Computed values

1. the reaction H2O* → OH* + H* on Mo(321) precovered with 1.2 PhEt per nm², 1.67 nm² cell, PhEt: ethylbenzene: RPBE//rev-vdW-DF2 Ea from the adsorbed reactant 0.66 eV, transition-state energy relative to the separately adsorbed products 2.35 eV
2. fluorinated (010)-oriented beta-phase Ga₂O₃, fluorine areal density 11.6×10¹⁴ cm⁻², ligand transfer F* + SOCl2 → Cl* + SOFCl, which hands Cl to a top Ga atom (originally bonded to 3 F and 2 O), 1.37 nm² slab cell: r2SCAN+rVV10 (remark: not checked against measurements; the surface is metastable, as it has a lower form) E_ads before reaction (negative = bound) -1.12 eV, ΔEr from isolated reactants to desorbed products -0.28 eV, ΔE from separated reactants to adsorbed products, prior to desorption -0.90 eV, energy of the desorbed gaseous product relative to its adsorbed state 0.62 eV, net reaction energy including product desorption, relative to the separated reactants, for the lowest-energy surface form found -0.44 eV
3. second intermediate (Int2) in aqueous F⁻ cleavage of the Si-N bond in the SiF₃-NHBH₂ SiBN cluster model, 3 further explicit waters, etchant at 1 mol/L, associative path; at this point: adduct: ωB97M-V/SMD//B3LYP-D4 WBI of the Si–N bond to the leaving group 0.60, charge of the central Si in Knizia's intrinsic atomic orbital scheme 1.95 e, IAO atomic charge on the departing N atom -0.92 e, Wiberg bond index (WBI) for the new Si-O bond 0.36
4. monoclinic hafnia (No. 14), Hf-site La paired with Hf-site Si, defect charge 0, electron spin 1/2, point symmetry ~C1: HSE06 (remark: a lower, rearranged state exists) combined contribution of all hafnium atoms to the net spin magnetisation -0.02 electrons, combined contribution of all lanthanum atoms to the net spin magnetisation 0.01 electrons, combined contribution of all oxygen atoms to the net spin magnetisation 1.02 electrons, combined contribution of all silicon atoms to the net spin magnetisation 0.00 electrons